ωB97X-D3(BJ) run on transition state of the gas-phase protolysis NiCp2 + N2H4 → Ni(NH2NH)Cp + CpH, singlet path finished: H-C distance (forming bond) = 1.27 Å, H-C Mayer bond order (forming bond) = 0.61
HSE06 at r2SCAN's lattice run on wurtzite GaN [P63mc], pair made of nitrogen-site phosphorus and a hydrogen interstitial, charge +1, Cs symmetry, local vibrational mode: the 3rd highest of 6 found about its light atoms (remark: the structure may be metastable in r2SCAN; may lie within the host's longitudinal optical band) finished: harmonic wavenumber = 763 cm-1